Calculated properties

formula; symmetry; theory; hole eff. mass (directional harmonic avg.) [m0]
Zn₂As₂O₇; C2/m; DFT (LDA); 1.613